Computed values

r²SCAN with independent particles and HSE06's gap gives tetragonal InNaBr₂ (I4₁/amd, tetragonal) a spread of the absorption onset energy E_onset between polarisations of 0.13 eV, an IPA optical dielectric constant of 4.74, a theoretical maximum solar cell efficiency for a film 500 nm thick of 17.1 % and an absorption coefficient at 589 nm of 0.00 per μm. r²SCAN+D4 with independent particles and HSE06's gap predicts that Ga4Ge3SiSe4 (P-3m1) has a spread of the absorption onset energy E_onset between polarisations of 1.19 eV, a theoretical maximum solar cell efficiency for a film 500 nm thick of 26.5 %, an IPA optical dielectric constant of 8.63 and an absorption coefficient at 589 nm of 2.26 per μm. r²SCAN with independent particles and HSE06's gap predicts that monoclinic AlBe₈Mg₂LiN₈ (C2/m, monoclinic) (gap: HSE06, wavelength: 589, thickness: 500) has a spread of the absorption onset energy E_onset between polarisations of 0.09 eV, an absorption coefficient at 589 nm of 0.00 per μm, a theoretical maximum solar cell efficiency for a film 500 nm thick of 0.0 %, an IPA optical dielectric constant of 4.21 and a constringence of 52.9. r²SCAN+rVV10 with independent particles and HSE06's gap gives hexagonal DyHS (P6₃/mmc, hexagonal) a spread of the absorption onset energy E_onset between polarisations of 1.00 eV, an IPA optical dielectric constant of 6.88, a theoretical maximum solar cell efficiency for a film 500 nm thick of 5.3 % and an absorption coefficient at 589 nm of 0.00 per μm. r²SCAN with independent particles and HSE06's gap predicts that monoclinic In₂CuSe₃Cl (Cm, monoclinic) has a spread of the absorption onset energy E_onset between polarisations of 0.45 eV, an IPA optical dielectric constant of 6.36, a theoretical maximum solar cell efficiency for a film 500 nm thick of 30.9 % and an absorption coefficient at 589 nm of 4.10 per μm. r²SCAN with independent particles and HSE06's gap predicts that tetragonal W₃La₂O₁₂ (P-42₁m, tetragonal) (gap: HSE06, wavelength: 589, thickness: 500) has a spread of the absorption onset energy E_onset between polarisations of 0.00 eV, an absorption coefficient at 589 nm of 0.00 per μm, a theoretical maximum solar cell efficiency for a film 500 nm thick of 0.0 %, an IPA optical dielectric constant of 3.22 and a constringence of 38.3. r²SCAN with independent particles and G0W0's gap gives Mg2BeP2 (P3m1) a spread of the absorption onset energy E_onset between polarisations of 0.04 eV, an IPA optical dielectric constant of 7.67, a theoretical maximum solar cell efficiency for a film 500 nm thick of 1.8 % and an absorption coefficient at 589 nm of 0.00 per μm. r²SCAN with independent particles and HSE06's gap gives Sn3GeS4 (R3) (gap: HSE06, wavelength: 1000, thickness: 500) a spread of the absorption onset energy E_onset between polarisations of 0.01 eV, an absorption coefficient at 1000 nm of 0.00 per μm, a theoretical maximum solar cell efficiency for a film 500 nm thick of 21.6 % and an IPA optical dielectric constant of 10.30. r²SCAN+rVV10 with independent particles and HSE06's gap gives orthorhombic WVLiS₄ (Pmma, orthorhombic) a spread of the absorption onset energy E_onset between polarisations of 0.68 eV, an IPA optical dielectric constant of 11.88 and an absorption coefficient at 589 nm of 16.26 per μm. r²SCAN with independent particles and HSE06's gap gives orthorhombic GaIn₂NaSe₃ (Pnnm, orthorhombic) a spread of the absorption onset energy E_onset between polarisations of 0.54 eV, an IPA optical dielectric constant of 9.05, a theoretical maximum solar cell efficiency for a film 500 nm thick of 29.9 % and an absorption coefficient at 589 nm of 7.94 per μm. r²SCAN+U with independent particles and r²SCAN+U's gap gives trigonal V₄Nb₂O₉ (P-3c1, trigonal) a spread of the absorption onset energy E_onset between polarisations of 0.09 eV, an IPA optical dielectric constant of 11.77, an absorption coefficient at 589 nm of 54.24 per μm and a theoretical maximum solar cell efficiency for a film 30 nm thick of 17.8 %. r²SCAN+rVV10 with independent particles and HSE06's gap gives trigonal GaPHI (P3m1, trigonal) a spread of the absorption onset energy E_onset between polarisations of 1.84 eV, an IPA optical dielectric constant of 5.79, a theoretical maximum solar cell efficiency for a film 500 nm thick of 18.0 % and an absorption coefficient at 589 nm of 0.70 per μm.